Computed values

formula; space group; case; method; result
MoWO6; Amm2; -1.6% biaxial strain in the (001) plane; PBEsol; volume 13.8 Å³ per atom
In3AsSb2; Imm2; -; revPBE+D3(BJ); formation energy -0.02 eV per atom